Within PBE, aluminum at the lithium position (Al_{Li}) (site 6 of 6) in Li-Cd-Tl compound Li6CdTl5 [P3m1, no. 156] (16.7% Al doping) is found to have a density of states within about 0.4 eV of the Fermi energy of 0.358 states/eV per atom.

Within PBEsol, a neutral Cu-on-Au antisite in Ni4AuCuSn2 [R-3m] (32-atom cell) is found to have a density of states within about 0.4 eV of the Fermi energy of 0.520 states/eV per atom.